Simulation summary

crystal; case; theory; average QTAIM atomic charge of Zr [e]
ZrO2 with the monoclinic P21/c structure, La acceptors on 6.25% of the cation sublattice, O-site vacancies (1.56%) providing charge compensation; epitaxially strained to the (001) plane of the polar phase at 0% biaxial strain, in its own lowest-energy orientation, single Zr30La2O63 SQS; r2SCAN+rVV10; 2.67
substoichiometric polar Pca2_1 ZrO2 with uncompensated oxygen vacancies occupying 3.12% of the O sublattice; epitaxial (001) film, in-plane biaxial strain of +2%, Zr32O62 supercell; r2SCAN+rVV10; 2.62